Computed values

With r2SCAN, we obtain for a neutral vacant Pt site in Ti2PtAl3 intermetallic in Cmmm (36-atom cell, μ_i = μ_i(pure element)) a defect formation energy of 3.93 eV.

With GAM, we obtain for neutral interstitial S in ordered MoS0.5Te1.5 in P-6m2 (48-atom cell, μ_i = μ_i(pure element)) (remark: doubtful: it includes the strain energy of another functional's geometry) a defect formation energy of 2.29 eV.

Calculations on a neutral As-on-Y antisite in yttrium zirconium arsenide (YZrAs) in I4/mmm (30-atom cell, μ_i = μ_i(pure element)) with PET-MAD-S 1.6 (machine-learned potential) yield a defect formation energy of 2.17 eV.

With SevenNet-l3i5 (machine-learned potential), we obtain for a neutral La vacancy (site 4 of 5) in La14YAl in P4/mmm (32-atom cell, from the pure elements) a defect formation energy of 0.61 eV.

With LDA, we obtain for a neutral B-on-S antisite (site 2 of 4) in CaB2S4 in Cc (42-atom cell, μ_i = μ_i(pure element)) (remark: doubtful: it includes the strain energy of another functional's geometry) a defect formation energy of 3.55 eV.

With r2SCAN, we obtain for a neutral Sr interstitial in Sr2In7Ge in P-4m2 (30-atom cell, from the pure elements) a defect formation energy of 2.69 eV.

Calculations on a neutral C interstitial defect in zirconium tantalum sulfide (Zr3TaS8) in R-3m (24-atom cell, μ_i = μ_i(pure element)) with optB88-vdW (remark: doubtful: it includes the strain energy of another functional's geometry) yield a defect formation energy of 2.24 eV.

With PET-OMat-S (machine-learned potential), we obtain for a neutral vacant Pd site in Pd4Ni5 intermetallic in I4/mmm (27-atom cell, Ni-rich growth conditions) a defect formation energy of 1.63 eV.

Calculations on a neutral vacant O site (site 6 of 8) in ordered Mg0.375Cd0.125Zn0.5O in P3m1 (48-atom cell, μ_i = μ_i(pure element)) with PBEsol yield a defect formation energy of 4.66 eV.

Calculations on a neutral Mo-on-Ti antisite in TiMo7 intermetallic in P4/mmm (32-atom cell, Ti-rich growth conditions) with SG4 (remark: doubtful: it includes the strain energy of another functional's geometry) yield a defect formation energy of 0.65 eV.

Calculations on a neutral vacant Zn site (site 1 of 4) in Mg3Zn4S2Se5 in R3m (42-atom cell, μ_i = μ_i(pure element)) with PBEsol (remark: doubtful) yield a defect formation energy of 3.49 eV.

Calculations on a neutral Mn-on-Pd antisite (site 5 of 5) in manganese palladium antimonide (Mn3Pd12Sb) in P4/mmm (32-atom cell, μ_i = μ_i(pure element)) with r2SCAN yield a defect formation energy of -0.33 eV.

Calculations on a neutral Sc-on-Rh antisite in ScRhCu4 intermetallic in F-43m (24-atom cell, μ_i = μ_i(pure element)) with MACE-MPA-0 (machine-learned potential) yield a defect formation energy of 0.27 eV.

With r2SCAN, we obtain for a neutral vacant Zr site (site 2 of 2) in Hf4Zr2C3N3 in Pmm2 (24-atom cell, μ_i = μ_i(pure element)) a defect formation energy of 4.51 eV.

With r2SCAN, we obtain for a neutral vacant S site (site 1 of 4) in zirconium tantalum tin sulfide (ZrTaSn2S8) in P2/m (24-atom cell, μ_i = μ_i(pure element)) (remark: doubtful: it includes the strain energy of another functional's geometry) a defect formation energy of 1.84 eV.

Calculations on a neutral vacant Ca site in calcium copper arsenide (CaCuAs) in P-6m2 (24-atom cell, μ_i = μ_i(pure element)) with MACE-MPA-0 (machine-learned potential) yield a defect formation energy of 3.15 eV.

Calculations on a neutral vacant B site (site 1 of 2) in magnesium scandium cobalt boride (MgScCo4B4) in P4/mmm (40-atom cell, μ_i = μ_i(pure element)) with HSE06 (remark: doubtful: it includes the strain energy of another functional's geometry) yield a defect formation energy of 1.85 eV.

With N12, we obtain for a neutral H interstitial defect in sodium manganese tin oxide (Na2MnSnO4) in P2/m (32-atom cell, μ_i = μ_i(pure element)) (remark: doubtful: it includes the strain energy of another functional's geometry) a defect formation energy of 1.41 eV.

Calculations on a neutral vacant F site (site 1 of 2) in silver copper bismuth fluoride (AgCu2BiF8) in I-4 (24-atom cell, μ_i = μ_i(pure element)) with r2SCAN yield a defect formation energy of 2.91 eV.

Calculations on a neutral Se vacancy (site 1 of 3) in Mo4S4Se3Te in Cm (24-atom cell, from the pure elements) with r²SCAN+D3(BJ) yield a defect formation energy of 3.08 eV.

Calculations on a neutral vacant La site (site 1 of 2) in barium lanthanum sulfide (BaLa5S8) in I-4 (28-atom cell, μ_i = μ_i(pure element)) with HSE06 (remark: doubtful: it includes the strain energy of another functional's geometry) yield a defect formation energy of 4.39 eV.

With r2SCAN, we obtain for a neutral Rh-on-La antisite in La2Rh3Au intermetallic in R-3m (24-atom cell, μ_i = μ_i(pure element)) a defect formation energy of 2.03 eV.

Calculations on a neutral vacant Co site in cobalt platinum silicide (CoPtSi) in F-43m (24-atom cell, μ_i = μ_i(pure element)) with MACE-MPA-0 (machine-learned potential) yield a defect formation energy of 0.69 eV.

With r²SCAN+SOC, we obtain for a neutral vacant La site (next to 3 As and 3 Sb) in La6Sb3As2Te in C2/m (36-atom cell, μ_i = μ_i(pure element)) (remark: doubtful: it includes the strain energy of another functional's geometry) a defect formation energy of 5.01 eV.